## amorphous SiC:H dielectric whose H atomic fraction is 42% (represented by Si40C44H60), one CO2 molecule, at one cell's lowest site, centred 2.49 Å from the nearest atom of the undisturbed glass, closest contact O to H 2.32 Å
r2SCAN on r2SCAN+rVV10 geometries results
remark: not checked against measurements; the glass is a bond-switching model; for the intact gas, which may also react with the glass
solution energy (relative to the free gas, negative if bound): -0.04 eV

## N_O in amorphous In-Ga-Zn-O (In:Ga:Zn = 1:2:1), mean over sites
DD-PBE0 results
remark: a learned potential made the glass; not checked against measurements, and a related check on crystals missed
trap depth E_c − E_t (+/-): 1.44 eV
trap level E_t − E_v (+/-): 2.37 eV

## amorphous indium-zinc oxide (1:3 In:Zn), O atom (neighbours Zn at 1.88 Å (which has 3 O), Zn at 2.05 Å (4 O), Zn at 2.06 Å (4 O), In at 2.19 Å (6 O); 3.36 Å from the defect) at an O vacancy holding one H (charge +1; as H on metal; the missing O was bonded to 1 In and 3 Zn; nearest metals Zn at 1.9 Å, Zn at 1.9 Å, Zn at 2.5 Å, In at 2.7 Å and In at 3.3 Å)
DFT-r2SCAN results
remark: such values missed their lab check; a learned potential made the glass; the structure isn't a minimum in HSE06
oxygen-17 quadrupolar coupling C_Q: -2.55 MHz
quadrupolar asymmetry: 0.64

## gaseous VF⁺, quartet, cation of: vanadium monofluoride
ωB97X-D3(BJ) results
ZPE: 0.049 eV
harmonic vibrational frequency: 791 cm-1

## Si (001) (2×1 phase, H-capped elsewhere), band of the rock of AsH2 bonded to Ge (one mode per cell) at the reacting site after the step AsH3(g) → AsH2* + H* (at the two atoms of one dimer (bare Ge and bare Ge)), 2.4 nm² cell
DFT-PBEsol results
remark: the product may have lower forms
harmonic frequency: 591 cm-1

## surface reaction H2O_ads → OH_ads + H_ads on CoSi2(110), Co/Si termination
rev-vdW-DF2 results
r(O···H) of the scissile bond in the transition structure: 1.26 Å
ν‡ (magnitude of the imaginary frequency, fixed slab): 1239 cm-1
Q_ads^TS (Bader, net): -0.41 e
zero-point vibrational energy correction to the forward reaction barrier: -0.17 eV

## (Sc_Al, O_N) defect pair at the 180° domain wall parallel to (11-20) in hexagonal wurtzite AlN, the armchair inversion boundary, charge +1, defect at (0.333, 0.667, 0) and (-0.333, 0.333, 0) of the non-polar parent's cell, one defect per 107 Å² of wall, wall moving held flat
LDA on r2SCAN+rVV10 geometries results
remark: not checked against measurements; uncorrected for its images' field, which can attract the wall
maximum cumulative energy rise as the domain wall passes the defect, easier direction: 2.121 eV
overall activation energy for the domain wall to cross the defect, harder direction: 2.161 eV

## amorphous Si3N4 (NH2: 4.3 nm⁻², NH: 4.3 nm⁻²), Cl atom (bonded to Si; accepting an H bond from N; Cl-Si 2.08 Å; one of 2 alike) of intact adsorbed SiHCl3, coverage 0.86 per nm²
PBEsol ΔSCF on r2SCAN+rVV10 geometries results
remark: not checked against measurements; one small patch, and a learned potential made the glass; the surface is metastable, as it has a lower form
Cl 2p3/2 BE shift (reference: Cl attached to Si in SiHCl3 vapor): -2.66 eV

## α-cristobalite SiO2(101) slab with single (Q3) silanols at a coverage of 4.9 nm⁻², surface O atom (bonded to H and Si, and to Hf of the adsorbate; level with the adsorbate-free surface's top heavy atom) beside the adsorbed product of the step O-H* + Hf(OiPr)4 → O-Hf(OiPr)3* + iPrOH, coverage 0.61 per nm²
HSE06 ΔSCF on r2SCAN+rVV10 geometries results
remark: its lab check passed, but had no case like this; the product may have lower forms
binding energy E_b of the oxygen 1s level with respect to the vacuum level of the surface without adsorbates (calibrated to one measured line): 539.30 eV
O 1s binding energy shift relative to the substrate peak: 1.35 eV

## A-La2O3, Pb incorporated on the La sublattice (Pb_{La}), with the pure elements as reservoirs
r2SCAN with HSE06 band edges results
remark: not checked against measurements
formation energy ΔE_f with the Fermi level at the center of the bandgap: 6.11 eV
defect charge state q (E_F at midgap): -1 e

## cyclo[CH2CH2CH2CH2CH2CH2CHCH] adsorbed on Al-terminated θ-CuAl2(001)
optB88-vdW//rev-vdW-DF2 results
remark: the same calculation in rev-vdW-DF2 missed its lab check on binding energies
adsorption free energy in the harmonic approximation at 200 °C and 10 Pa: 0.08 eV
adsorption free energy in the harmonic approximation at 300 °C and 10 Pa: 0.37 eV
adsorption free energy in the harmonic approximation at 400 °C and 10 Pa: 0.65 eV

## C dangling bond (backed by three Si) with added SH near the interface of SiO2 on the polar faces of 4H-SiC, 0.9 Å into the 4H-SiC from interface 2, the C face, (000-1), of 4H-SiC against SiO2
HISS results
remark: one site in one model; shallow levels aren't counted; a lower structure may be missing
stable charge state q at E_F = E_V (4H-SiC): 1 e
stable charge state for E_F at the 4H-SiC conduction band minimum: 0.00 e

## the reaction Al(acac)(CH3)* → Al(acac)* + CH3* on Mo(321), acac: acetylacetonate
rev-vdW-DF2 results
remark: this method missed its lab check
activation energy from the adsorbed reactant: 0.20 eV

## gas-phase dissociative electron attachment e⁻ + Si(NH2)(NMe2)3 → Si(NMe2)3 + NH2⁻
r2SCAN-D4//ωB97X-D3(BJ) results
remark: not checked against measurements
thermochemical threshold E_th(0 K): 3.86 eV

## ordered Ga0.125Al0.875N (Cm, no. 8), Sb incorporated on the Al sublattice (Sb_{Al}), an ordered alloy, on the 4b site with 4 N neighbours at a mean 1.89 Å
r2SCAN with HSE06 band edges results
remark: an unsure finite-size correction; such peaks were too low in GaN
E_em (radiative h⁺ capture, initial charge +1): 2.07 eV

## clean Ru(0001), band of the symmetric Mo-O stretch of O bonded to Mo and Ru (one mode per cell) at the reacting site after the step MoO2Cl2 → MoO2Cl* + Cl*, 1.0 nm² cell
r2SCAN+rVV10 results
remark: the product may have lower forms
⟨d⟩ of the stretching bonds: 1.778 Å
Cartesian interatomic force constant along the bond: 28.6 eV/Å²